Computed values

crystal  space group  case  expt.  method  remark  result
MgSrO2  P3121  -  -  SevenNet-0 (machine-learned potential)  -  VRH shear modulus G 36.85 GPa; aggregate Young's modulus Y (VRH) 96.24 GPa; elastic stiffness coefficient c11 138.0 GPa; elastic stiffness coefficient c12 68.13 GPa; elastic stiffness coefficient c13 51.80 GPa; elastic stiffness coefficient c33 126.7 GPa
CaIn2O4 (calcium indate)  Cmcm  neutral vacancy on the O sublattice (V_O) (next to 2 Ca and 3 In), 28-atom host supercell  undoped CaIn2O4 (Pnma): band gap 3.2 eV (powder, approximate, RuO2-loaded photocatalyst)  DD-RSH-CAM  doubtful  calculated maximum bandgap in the neighbourhood of the Fermi energy 2.267 eV
GeSi4  I41/a  As on the Ge site (As_Ge), 1/8 substitution  -  DFT (PBEsol)  -  ΔE_sub 0.42 eV
In3Sc2YTe6  C2/m  -  -  PET-OMAD-S (machine-learned potential)  -  formation energy -0.88 eV/atom
IrRh4Al5  P4/mmm  (101) surface, 11.7 Å film  -  hybrid DFT (HSE06)  -  DOS near EF (about ±0.2 eV) 0.304 states/eV per atom
C6NH6Br3  P21/m  neutral C vacancy (site 6 of 6), 32-atom cell, from the pure elements  -  rev-vdW-DF2  -  E_form 3.84 eV
Co2AsTe2  P63/mmc  2D sheet, 4-layer slab  -  DFT (LDA)  -  DOS near EF (about ±0.2 eV) 0.556 states/eV per atom
Ir5Ru4  I4/mmm  -  -  rMS-RPBEl  -  DOS near EF (about ±0.2 eV) 0.876 states/eV per atom